Computed values

With PBE, we obtain for the (001) facet of anatase-type ZrO$_{2}$ (8.1 Å film) a mean NN distance of 2.084 angstrom, an extent of the slab's atomic coordinates along the surface normal of 6.401 angstrom and a smallest interatomic separation of 2.078 angstrom. With PBE, we obtain for a (100) film of Pd2InSb (about 8 Å thick (on the ordered crystal's own axes), with Au for the outermost In) a mean NN distance of 2.720 angstrom, a thickness between the outermost atoms of 5.457 angstrom and a substituent–host NN distance in the slab of 2.817 angstrom. With PBEsol, we obtain for a slab model of the (10$\bar{1}$0) surface of intermetallic AuCdSn$_{2}$ (about 12 Å thick (on the ordered crystal's own axes), with Si for the outermost Sn) a mean NN distance of 2.717 angstrom, a thickness between the outermost atoms of 9.220 angstrom and a substituent–host NN distance in the slab of 2.514 angstrom. With r²SCAN, we obtain for the (010) facet of orthorhombic Na$_{3}$PN$_{2}$O$_{6}$ (Imm2) (10.5 Å film) a mean NN distance of 1.602 angstrom, an extent of the slab's atomic coordinates along the surface normal of 8.760 angstrom and a smallest interatomic separation of 1.266 angstrom. With PBEsol, we obtain for the (100) facet of monoclinic yttrium tantalum oxide YTaO$_{4}$ (P2$_{1}$) (10.2 Å film) a mean NN distance of 1.996 angstrom, an extent of the slab's atomic coordinates along the surface normal of 9.560 angstrom and a smallest interatomic separation of 1.838 angstrom. Calculations on the (010) facet of monoclinic magnesium tin oxide MgSnO$_{2}$ (P2$_{1}$/m) (5.3 Å film) with PBEsol yield a mean NN distance of 2.014 angstrom, an extent of the slab's atomic coordinates along the surface normal of 3.647 angstrom and a smallest interatomic separation of 1.967 angstrom. Calculations on the (11-20) surface of Sn2Pb3Si3 (P3m1) (4.4 Å film) with PBE yield a mean NN distance of 2.638 angstrom, an extent of the slab's atomic coordinates along the surface normal of 3.929 angstrom and a smallest interatomic separation of 2.274 angstrom. Calculations on the (100) facet of D022 TaPd$_{3}$ (I4/mmm) (3.9 Å film) with PBE yield a mean NN distance of 2.638 angstrom, an extent of the slab's atomic coordinates along the surface normal of 2.642 angstrom and a smallest interatomic separation of 2.598 angstrom.